Calculated properties

W3B (Cmcm), (010) surface, 13.8 Å film
functional: DFT (r2SCAN)
work function Φ: 5.1 eV

CsNa2TaS4 (I-42m)
functional: MACE-MPA-0 (machine-learned potential)
ΔHf: -1.2 eV atom⁻¹

Na2UO4 (Pbam), N-for-O substitution (5-fold site), 12.5% N
functional: TASK
calculated largest spacing between adjacent energy levels near the Fermi level: 1.042 eV
calculated energy separation between the highest filled and lowest empty states: 0.410 eV

K2UO4 (I4/mmm), (001) surface, 13.2 Å film
functional: hybrid DFT (HSE06)
average nearest-neighbor distance: 2.231 Å
geometric slab thickness excluding atomic radii: 10.45 Å
minimum nearest-neighbour distance: 1.883 Å

Ta2CuCo3Al3 (Amm2)
functional: DFT-PBEsol
ΔHf: -0.3 eV atom⁻¹

ordered InP0.5As0.5 (Pm), neutral In-on-P antisite defect (site 2 of 3), 24-atom cell, from the pure elements
functional: DFT-PBEsol
remark: doubtful
formation enthalpy: 2.0 eV

Fe3Pt2Ni7 (P-4m2)
functional: EAM (force field)
K0: 179 GPa

WAl4 (Cm), In-for-W substitution (11-fold site), 1 in 9
functional: optB88-vdW
electronic DOS in a window of about ±0.4 eV centered on the Fermi energy: 0.264 states/eV per atom

K2AlGaSe4 (C2)
functional: DFT-PBEsol
polycrystalline longitudinal elastic wave velocity vl: 2.832 km/s
polycrystalline shear wave velocity: 1.563 km/s
Debye temperature (elastic): 168.5 K

CsSiTe3 (Cc)
functional: hybrid DFT (HSE06)
calculated largest spacing between adjacent energy levels near the Fermi level: 2.087 eV
calculated energy separation between the highest filled and lowest empty states: 2.087 eV

RbKBrI (P4/mmm), neutral Br vacancy defect, 32-atom cell, from the pure elements
functional: AM05
remark: doubtful: it includes the strain energy of another functional's geometry
formation enthalpy: 4.7 eV

Rb2NiBr4Cl2 (I4/mmm), (101) surface, 5.8 Å film
functional: DFT (r2SCAN)
EA: 5.7 eV

PuOCl (P4/nmm), (100) surface, 7.9 Å film
functional: hybrid DFT (HSE06)
largest local spin magnetic moment μ_spin: 4.342 μ_B

MgZn7O8 (Cm), neutral Zn vacancy (site 3 of 7), 32-atom cell
functional: DFT-PBEsol
remark: doubtful: the moment doesn't fit the electron count, so bands are partly filled on this k-mesh
total spin moment ms of the cell: 1.734 μ_B
largest local spin magnetic moment μ_spin: 0.319 μ_B

LaAuSTe (Pbcm), As-for-S substitution, 1 in 8
functional: TM
remark: doubtful: it includes the strain energy of another functional's geometry
ΔE_sub: 2.2 eV

Sc3Au2Zn4 (C2/m)
functional: r2SCAN-L
electronic DOS in a window of about ±0.4 eV centered on the Fermi energy: 0.604 states/eV per atom